Simulation summary

* Pb2MgI6 (C2/m), uniaxial strain ∥ [010]: +3%, transverse dimensions constant: HSE06+D3(BJ) frequency of the lowest Γ-point optical mode (negative values denote imaginary frequencies) 12.01 cm-1
* Pd2TiHf3 (P4mm), biaxial ε∥ = -1.6%, (001) plane: HSE12s theoretical energy band gap 0.00 eV
* CdSrBaB2O6 (Cm): DFT-LDA E_f -2.81 eV per atom
* IrAl5 (Pmmm): mBEEF volume 14.7 A^3/atom
* Ga2Sb4N3As3 (Pmm2): DFT-LDA volume 19.4 A^3/atom
* ZnNaP (P63/mmc): r2SCAN meta-GGA frequency of the lowest Γ-point optical mode (negative values denote imaginary frequencies) 64.81 cm-1
* Cu2Ni3W (P4/mmm), with the lattice vectors of WNi3Zn2: DFT (PBEsol) resistivity ρ at 300 K 14.8 μΩ·cm
* InAl3Ag4Sc4 (Imm2): HSE06 hybrid DFT theoretical energy band gap 0.00 eV
* NiZrGe (P-62m): SCAN+rVV10 (remark: doubtful: it includes the strain energy of another functional's geometry) E_f -0.84 eV per atom
* ZrGeO4 (I41/a): DFT (PBEsol) average high-frequency dielectric constant 4.973, polarization-averaged long-wavelength refractive index 2.230, birefringence Δn (ne − no) -0.064
* TiPdCu2 (Pmmn): SCAN density of electronic states g(E) within roughly 0.2 eV on either side of the Fermi level 0.579 states/eV per atom
* AlGa2In2As5 (I-4m2): r²SCANh+SOC volume 24.8 A^3/atom
* Zn4HgTe5 (R3m), +1.5% uniaxial strain parallel to [1-100]: r2SCAN meta-GGA volume 30.1 A^3/atom
* rock-salt HfC, +1% uniaxial strain parallel to [110]: DFT (PBEsol) density of electronic states g(E) within roughly 0.2 eV on either side of the Fermi level 0.144 states/eV per atom, direction-averaged Drude plasma frequency 3.546 eV, ρ × λ (directional average) 26.79 10⁻¹⁶ Ω m², strain-induced change in total energy 1.623 meV atom⁻¹, tension-positive uniaxial stress 4.321 GPa
* Al2Pt3Mo (P4/mmm), with the lattice vectors of MoRh3Al2: DFT (PBEsol) frequency of the lowest Γ-point optical mode (negative values denote imaginary frequencies) 74.83 cm-1
* RbCsHOCl (P1), (001)-plane biaxial strain: +1.5%, cell clamped out of plane: r²SCAN+D3(BJ) theoretical energy band gap 3.77 eV